Simulation summary

Formula & Case & Theory & Remark & Result \\
\hline
NH2/NH-terminated a-Si3N4 (4.3 NH2 nm⁻², 4.3 NH nm⁻²) & N atom (bonded to 2 H and C, and to Si of the surface; donating an H bond to N) of intact adsorbed BuNH2, at a coverage of 0.86/nm² & r²SCAN ΔSCF on r²SCAN+rVV10 geometries & its lab check passed, but had no case like this; one small patch, and a learned potential made the glass; the surface is metastable, as it has a lower form; a bond of the surface opens & core-level N 1s binding energy (from the vacuum level of the adsorbate-free surface, calibrated to one measured line) 405.44 eV; core-level N 1s binding-energy shift (relative to the substrate's own line) 4.42 eV; initial-state part of the N 1s shift (relative to the substrate's own line) 3.65 eV; final-state (screening) part of the N 1s shift (relative to the substrate's own line) 0.77 eV \\
amorphous SiO2 with 4.1 Si-CH3 groups/nm² & N atom (in a molecule with no bond to the surface; bonded to 2 C and Zr; one of 4 alike) of intact adsorbed Zr(NMe2)4, at a coverage of 0.69/nm² & r²SCAN ΔSCF on r²SCAN+rVV10 geometries & its lab check passed, but had no case like this; one small patch, and a learned potential made the glass & core-level N 1s binding energy (from the vacuum level of the adsorbate-free surface, calibrated to one measured line) 402.17 eV \\